First-principles data

formula	case	functional	remark	Hf 4f7/2 XPS binding energy referred to the vacuum level of the surface before adsorption and calibrated to a single measured peak [eV]
clean monoclinic HfO2(-111) surface	surface Hf atom (bonded to 5 O, and to F of the adsorbate; 1.0 Å below the adsorbate-free surface's top heavy atom) beside reacted NF3 (split into NO (with O from the slab, with no bond to the surface) and 3 × F (on Hf)), coverage 0.76 per nm²	HSE06 ΔSCF on r2SCAN+rVV10 geometries	its lab check passed, but had no case like this; its calibration, in a metal, may not carry over; other products may be lower; less sure for a transition metal in a compound	22.11